Computed values

compound	case	method	transition-state interatomic distance of the Si–Si bond made in the reaction [angstrom]	R(H-Si) in the transition-state geometry, new bond [angstrom]	d(Si–H) at the TS (bond cleaved) [angstrom]	minimum possible magnitude of the imaginary frequency at the saddle point [cm-1]
otherwise H-passivated Si(111) surface	reaction SiHCl3(g) → SiCl3* + H* (dissociative adsorption) at two neighbouring top atoms (bare Si and bare Si), in-plane supercell area 1.15 nm²	r²SCAN+rVV10	3.00	2.14	1.56	360